Simulation summary

Formula; System; Theory; Remark; Result
reaction Al(N(CH3)2)I2* → Al(N(CH3)2)I* + I* on Al-terminated θ-CuAl2(001); -; optB88-vdW//rev-vdW-DF2; this method puts whole depositions too far uphill; reaction energy E_rxn, non-interacting separate adsorbates -0.16 eV
H-transfer step from adsorbed CCCHCHCC to the Mo(321) surface, CCCHCHCC* → CCCHCCC* + H*; -; optB88-vdW//rev-vdW-DF2; not checked against measurements; reaction energy E_rxn, non-interacting separate adsorbates 0.10 eV
gas-phase dissociation Ta(SiCl3)Cl4⁻ (rearranged) → TaCl4⁻ + SiCl3; -; ωB97M-V//ωB97X-D3(BJ); "not checked against measurements; a ground state's spin is unsure"; energy of dissociation at 0 K 3.07 eV
single interstitial Rh atom in a-HfO2; E_F at midgap; r²SCAN; "not checked against measurements; a learned potential made the glass"; equilibrium charge state 1 e
amorphous Si2N2O with 1.7 NH2, 3.4 OH and 3.4 NH per nm²; "reaction O-H* + MoCl5 → O-MoCl4* + HCl at a full inhibitor layer of (dimethylamino)trimethylsilane (bound by SiMe3(NMe2) + H* → SiC3H9* + C2H7N; 2.5 per nm²), 1.18 nm² cell, gas at 10 Pa"; transition-state theory on r2SCAN+rVV10; "not checked against measurements; its edge-sharing tetrahedra may be unusually reactive; one patch of a glass that a learned potential made; the slab has a lower form; with estimated vibrations"; "log10 of the frequency factor for reaction of the adsorbed molecule in s⁻¹ at 400 °C 12.4; log10 k_fwd (k_fwd in s⁻¹, adsorbed reactant) at 400 °C -4.8"
O on As's site with added H near the interface of Al2O3 on As-terminated In0.5Ga0.5As(001); 4.4 Å deep in In0.5Ga0.5As, interface 1, top As-terminated In0.5Ga0.5As(001)/Al2O3 interface; r²SCAN; "one site in one model; its depth differs with its charge; this method missed its lab check"; "equilibrium O-H bond length, charge state +2 0.971 Å; harmonic wavenumber of the O-H stretching vibration for charge state +2 3628 cm-1; anharmonic O-H stretch vibration wavenumber, q = +2 3412 cm-1; harmonic ω(O-D) at charge state +2 2641 cm-1; anharmonic O-D stretching frequency, charge state +2 2527 cm-1"
180° domain wall on (100) in polar orthorhombic (Pca21) ZrO2; tetragonal pattern unchanged across the wall, polar layers staggered by half a cell, nonpolar axes a and b strained by -1.5% and 0%, respectively; LDA on r2SCAN+rVV10 geometries; not checked against measurements; domain wall energy density 317.6 mJ/m²
antipolar orthorhombic (Pbca) HfO2 with Sr on 3.12% of the cation sites and compensating vacancies on 1.56% of the O sites; clamped to the polar phase's (001) plane at +1% biaxial strain, in its own lowest orientation, one quasi-random Hf31SrO63 cell; HSE06 on r2SCAN+rVV10 geometries; not checked against measurements; total energy relative to the ferroelectric orthorhombic (Pca2_1) film -15.0 meV per formula unit
amorphous In-Ga oxide (In:Ga = 1:5); O atom (bonded to 1 In and 2 Ga at 1.90 to 2.14 Å), defect-free, quenched sample 1; LAK on r2SCAN geometries; "such values missed their lab check; a learned potential made the glass"; ¹⁷O NMR quadrupolar coupling parameter C_Q 3.82 MHz
2H-tungsten(IV) selenide; Mo_W-V_Se pair, 2H polytype, at the measured lattice, charge 0, atom: Se with 1 Mo at 2.49 Å and 2 W at 2.49 Å, 2.5 Å from the defect; HSE06 ΔSCF on r2SCAN geometries; such values missed their lab check, which had only other elements; ΔE_B(Se 3d) relative to the perfect crystal -0.12 eV
amorphous InGaZnO4 with 6.9 OH per nm²; "O atom (in C3H8AlO2; bonded to H and Al) of the adsorbed product of the step O-AlMe(OiPr)* + H2O → O-Al(OH)(OiPr)* + CH4 (earlier: AlMe2(OiPr) monomer binds at O-H and loses Me as CH4), coverage 0.86 per nm²"; r2SCAN+rVV10; "one small patch, and a learned potential made the glass; the surface is metastable, as it has a lower form; the product may have lower forms"; "length of the O–H bond 0.95 Å; length of the O–Al bond 1.70 Å; height relative to the topmost heavy atom of the surface before adsorption 2.3 Å"
hexagonal rhenium diboride; -; r2SCAN with spin–orbit coupling + Boltzmann transport; the same calculation in r2SCAN missed its lab check; "electron-phonon resistivity at 373 K along [100] 17.7 uOhm cm; c-axis phonon-limited resistivity at 373 K 4.16 uOhm cm; directionally averaged electron-phonon resistivity at 373 K 8.48 uOhm cm"